- Ga2Zr (010) in Cmmm, #65, 6.4 Å thick layer: DFT (r2SCAN) calculated band gap 0.00 eV
- ScZr2Co in Pnma, (100) surface, 6.2 Å film: DFT (LDA) calculated band gap 0.00 eV
- ScAgGe in P-62m, (10-10) surface, 7.9 Å film: DFT-PBEsol calculated band gap 0.00 eV
- BiISe (010) in Pnma, #62, 8.5 Å thick layer: HSE06@PBE calculated band gap 2.67 eV [measured: bulk BiISe (SbSI type, Pnma): band gap = 1.32 eV]
- SSe3Sn2 in R-3m, #166: HSE06+D3 calculated band gap 1.22 eV
- Cd2Hg2S5Zn (010) in Cm, #8, 4.1 Å thick layer: HSE12s calculated band gap 2.76 eV
- Cs2Se4SrZn2 (010) in C2/m, #12, 4.2 Å thick layer: hybrid DFT (HSE06) calculated band gap 2.71 eV
- HgMg4SeTe4 in Cm: hybrid DFT (HSE06) calculated band gap 1.46 eV